Ca2MoSeO8 [I-4]
functional: DFT-LDA
mean atomic volume: 12.0 A^3/atom

Ca4 F4 S1 Se1 [C2/m, no. 12]
functional: r2SCAN+D3(BJ)-ATM
remark: doubtful: it includes the strain energy of another functional's geometry
formation energy per atom: -3.50 eV/atom